First-principles data

At the HSE06 level, KNaBeH4 (P63, No. 173) shows a computed E_gap of 5.65 eV.
According to r2SCAN, K2Li2GeSe4 (C222, No. 21) has a computed E_gap of 1.69 eV.
At the r2SCAN level, TlPbBi (P-6m2, No. 187) shows a computed E_gap of 0.00 eV.
According to HSE06, SrGe2S5 (Fd-3m, No. 227) has a computed E_gap of 3.28 eV.
According to HSE06, Y6Cu3I25 (Cm, No. 8) has a computed E_gap of 1.46 eV.
At the HSE06 level, Zn3Si2S3 (R3m) shows a computed E_gap of 1.14 eV.
According to HSE06 with spin-orbit coupling, RbAu3Se2 (P-3m1, No. 164) has a computed E_gap of 2.00 eV.
At the HSE06 level, KMgRhF6 (P312, No. 149) shows a computed E_gap of 4.61 eV.